Computed values

According to r2SCAN, a B₄Mg(1 0 0) slab (Pnma) (terminated by MgB over 2 B, from the bulk band edges) has an EA of 2.31 eV.
According to r2SCAN with HSE06 band edges, a S interstitial (Sᵢ) in rock-salt CaS (Fm3̄m) (in the growth that favours it most) has a formation energy in the +2 charge state with the Fermi level at the valence band maximum of 1.76 eV, a formation energy in the +1 charge state with the Fermi level at the valence band maximum of 1.65 eV, a formation energy in the 0 charge state with the Fermi level at the valence band maximum of 2.11 eV, a formation energy in the -1 charge state with the Fermi level at the valence band maximum of 5.99 eV and a formation energy in the -2 charge state with the Fermi level at the valence band maximum of 9.08 eV.
According to HSE06, the Cl–H complex (Cl_O–Hᵢ) in Cu₂O (Pn3̄m) has a magnetic moment (q = +2) of 0 Bohr magnetons, a magnetic moment (q = +1) of 1 Bohr magnetons, a magnetic moment (q = 0) of 0 Bohr magnetons, a magnetic moment (q = -1) of 1 Bohr magnetons and a magnetic moment (q = -2) of 0 Bohr magnetons.
At the r2SCAN with HSE06 band edges level, O vacancy in delafossite CuScO2 (R-3m) (in the growth that favours it most) (remark: further charges may be stable) shows a formation energy in the +2 charge state with the Fermi level at the valence band maximum of 2.15 eV, a formation energy in the +1 charge state with the Fermi level at the valence band maximum of 2.89 eV, a formation energy in the 0 charge state with the Fermi level at the valence band maximum of 4.07 eV, a formation energy in the -1 charge state with the Fermi level at the valence band maximum of 7.21 eV and a formation energy in the -2 charge state with the Fermi level at the valence band maximum of 10.05 eV.
According to r2SCAN, a half-Heusler RhScTe(1 1 1) slab (terminated by Sc over Rh, from the bulk band edges) has an EA of 2.43 eV.
According to r2SCAN+rVV10 on a learned potential's paths, diffusion of interstitial Te in ordered Mg₀.₇₅Cd₀.₂₅Te (P4̄3m) (path: the easiest) has a migration energy barrier of 0.33 eV.
At the r2SCAN with HSE06 band edges level, Li at the Mg position (LiMg) in CuMgP (Pnma) (in the growth that favours it most) shows a defect formation enthalpy with the Fermi energy at midgap of -0.14 eV.
At the r2SCAN+U level, an AgFeO₈S₂(1 0 1) slab (C2/m) (terminated by O over O and 2 O) shows an outward relaxation of surface O atoms relative to the slab center of 0.31 Å.
According to PBE0, Si on La's site next to a vacancy of La in hexagonal La2O3 (P-3m1) (remark: Si_La–v_La can rearrange into a lower defect) has a binding energy (positive means attraction) for Si_La[+] + V_La[3−] -> (Si_La–V_La)[2−] of 0.73 eV.
According to HSE06, F at the O position (FO) in La₂O₅Pd₂ (P4₂/m) (site 2e at 0 0 0.25) (remark: further charges may be stable) has a (+/0) CTL above the VBM of 2.36 eV and a (+/0) CTL below the CBM of 0.51 eV.
According to r2SCAN, the vacancy–F complex (V_Ca–Fᵢ) in CaF₂ (Fm3̄m) has a (0/−) CTL above the VBM of 0.52 eV and a (−/2−) CTL above the VBM of 1.42 eV.
According to r2SCAN with HSE06 band edges, Ga at the Ge position (GaGe) in Al₃Ge₂O₁₄SbSr₃ (P321) has a (+/0) CTL above the VBM of 0.47 eV, a (+/0) CTL below the CBM of 4.99 eV, a (0/−) CTL above the VBM of 1.32 eV and a (0/−) CTL below the CBM of 4.15 eV.